Calculated properties

Task: estimate the DFT (r2SCAN) result for the (100) facet of Be12W (space group I4/mmm) (terminated by Be over Be and 4 Be and, on the other side, terminated by WBe4 over Be).
Answer: mean specific surface energy 2.47 J/m2 and mean tensile surface stress averaged over in-plane directions 1.5 N/m

Task: estimate the DFT (r2SCAN) result for the (001) facet of IrO5V (space group C2/c) (terminated by O over Ir and, on the other side, terminated by O over VO).
Answer: mean specific surface energy 1.11 J/m2 and mean tensile surface stress averaged over in-plane directions 0.5 N/m

Q: What does DFT (r2SCAN) give for the (102) surface of Co2Si3 (space group P-4c2) (ending in Si over Si and Si and, on the other side, ending in Si over Si and Co2Si)?
A: The mean specific surface energy is 1.19 J/m2 and the mean tensile surface stress averaged over in-plane directions is 3.0 N/m.

Task: estimate the DFT (r2SCAN) result for the (100) facet of Cu2HfSn4Ti (space group P4mm) (terminated by TiCuSn2 over HfCuSn2 and, on the other side, terminated by HfCuSn2 over TiCuSn2).
Answer: mean specific surface energy 1.21 J/m2 and mean tensile surface stress averaged over in-plane directions 2.2 N/m

Task: estimate the DFT (r2SCAN) result for the (001) facet of CrPd6Sc (space group P4/mmm) (terminated by CrPd over 2 Pd and, on the other side, terminated by 2 Pd over ScPd).
Answer: mean specific surface energy 1.63 J/m2 and mean tensile surface stress averaged over in-plane directions 1.6 N/m

Q: What does DFT (r2SCAN) give for the (111) facet of Gd5O12Y3 (space group I2_12_12_1) (terminated by 3 O over 3 O and 3 O)?
A: The mean specific surface energy is 1.01 J/m2, the occupied surface-state level above the bulk VBM is 0.45 eV, the unoccupied surface-state depth (Ec − Ess) is 0.35 eV and the mean tensile surface stress averaged over in-plane directions is 0.7 N/m.

Task: estimate the DFT (r2SCAN) result for the (100) facet of InNNi3 (space group Pm-3m) (terminated by Ni2N over NiIn and, on the other side, terminated by NiIn over Ni2N).
Answer: mean specific surface energy 1.29 J/m2 and mean tensile surface stress averaged over in-plane directions 4.5 N/m

Task: estimate the DFT (r2SCAN) result for the (011) facet of FeGeV2 (space group Ama2) (terminated by a half layer of Fe over V2Ge and, on the other side, terminated by a half layer of Fe over VFeGe).
Answer: mean specific surface energy 2.12 J/m2 and mean tensile surface stress averaged over in-plane directions 1.8 N/m

Task: estimate the DFT (r2SCAN) result for the (101) facet of GaSiZr4 (space group I422) (terminated by Zr over Ga and, on the other side, terminated by Zr over Si).
Answer: mean specific surface energy 1.94 J/m2 and mean tensile surface stress averaged over in-plane directions 1.9 N/m

Q: What does r2SCAN+U give for the (10-11) surface of SmFe3(BO3)4 (space group R32) (ending in O over O and Fe and, on the other side, ending in O over O and B)?
A: The mean specific surface energy is 0.86 J/m2, the occupied surface-state level above the bulk VBM is 0.77 eV and the mean tensile surface stress averaged over in-plane directions is 2.2 N/m.

Q: What does DFT (r2SCAN) give for the (011) facet of Ir2MgRuY3Zn2 (space group Amm2) (terminated by a half layer of Mg over YRuZn and, on the other side, terminated by a half layer of Mg over Ir)?
A: The mean specific surface energy is 1.40 J/m2 and the mean tensile surface stress averaged over in-plane directions is 1.2 N/m.

Task: estimate the DFT (r2SCAN) result for the (10-11) facet of C2GeV4Zn (space group P-6m2) (terminated by V over C and, on the other side, terminated by Ge over V and C).
Answer: mean specific surface energy 2.18 J/m2 and mean tensile surface stress averaged over in-plane directions 1.4 N/m